Crystal; Space group; System; Method; Ionization energy [eV]; lab value
Sr2RhRuO6; R-3; (10-14) surface, ending in 2 O over Sr2RhRuO2, from the bulk band edges; hybrid DFT (HSE06); 6.17; -
BiCa2Na3O6(1 0 3) surface; Fddd; outermost layer O, subsurface Na3Ca2BiO4, from the bulk band edges; hybrid DFT (HSE06); 5.99; -
Zn4CdSe4S(0 1 0) surface; Imm2; outermost layer Se, subsurface Zn and CdS, from the bulk band edges; DFT (r2SCAN); 6.03; -
ZnMg8N6(11-20) surface; P6_3/mcm; outermost layer Mg6N3, subsurface Mg4Zn2N6, from the bulk band edges; hybrid DFT (HSE06); 4.49; -
Bi2InCrO6; P21/c; (001) surface, ending in BiO over O, from the bulk band edges; r²SCAN+U; 4.41; -
BeSiAsP(0 0 1) surface; Cc; outermost layer a half-occupied layer of AsP, subsurface BeSi, from the bulk band edges; DFT (r2SCAN); 5.75; -
SnTi3O8(0 0 1) surface; Immm; outermost layer 2 O, subsurface Ti3SnO4, from the bulk band edges; DFT (r2SCAN); 7.30; -
lithium hexatitanate (Li2Ti6O13); C2/m; (1 1 0) surface plane, outermost layer O, subsurface O and TiO, from the bulk band edges; hybrid DFT (HSE06); 8.05; -
ternary skutterudite Rh2Ge3Se3; R-3; (11-20) surface, ending in Ge2Se2 over Rh4Ge2Se2, from the bulk band edges; hybrid DFT (HSE06); 4.86; -
Ba5In2Al2IrO13Cl; P63/mmc; (0001) surface, ending in half a plane of BaOCl over Al, from the bulk band edges; hybrid DFT (HSE06); 5.72; -
CuY2KS4(0 0 1) surface; Cmcm; outermost layer a half-occupied layer of KCuS, subsurface S, from the bulk band edges; DFT (r2SCAN); 4.63; -
Sn3Zn3Cu6Se4S8(0 1 0) surface; Cm; outermost layer Cu6S6, subsurface Zn3Sn3Se4S2, from the bulk band edges; hybrid DFT (HSE06); 6.08; -
Ga2Ca3N4(1 1 0) surface; C2/c; outermost layer Ca, subsurface N, from the bulk band edges; hybrid DFT (HSE06); 3.22; -
CoSi3P3(1 0 2) surface; P2_1; outermost layer Si, subsurface P, from the bulk band edges; DFT (r2SCAN); 5.88; -
LaSc3(BO3)4; C2/c; (11-1) surface, ending in O over 2 O, from the bulk band edges; hybrid DFT (HSE06); 7.68; -
cadmium sulphide (CdS); R3m; (01-12) surface plane, outermost layer a half-occupied layer of S, subsurface Cd and Cd, from the bulk band edges; r²SCAN+rVV10; 6.60; CdS (P63mc): ionisation energy 7.21 eV
Ba(ClO4)2·3H2O(0001) surface; P6_3/m; outermost layer O3H6, subsurface O, from the bulk band edges; DFT (r2SCAN); 7.68; -
BiScV2O8; P-3m1; (11-20) surface, ending in 2 O over BiScV2O4, from the bulk band edges; hybrid DFT (HSE06); 8.75; -
Hg2SnSiP4; I-4; (110) surface, ending in HgSiP2 over P, from the bulk band edges; DFT (r2SCAN); 5.40; -
SnZn2SiP4(1 0 1) surface; I-4; outermost layer Zn, subsurface P, from the bulk band edges; DFT (r2SCAN); 5.24; -
ATO-type aluminium phosphate(11-20) surface; -; outermost layer O, subsurface AlPO, from the bulk band edges; DFT (r2SCAN); 8.67; -
gallium niobate (GaNbO4); C2/m; (0 1 0) surface plane, outermost layer GaNbO4, subsurface GaNbO4, from the bulk band edges; hybrid DFT (HSE06); 8.20; -
ordered GeSe0.75S0.25(1 -1 2) surface; P-1; outermost layer SeS, subsurface 2 Se and 4 Ge, from the bulk band edges; hybrid DFT (HSE06); 5.46; -
anticotunnite lithia(1 0 0) surface; -; outermost layer Li, subsurface Li and 2 O, from the bulk band edges; DFT (r2SCAN); 3.82; -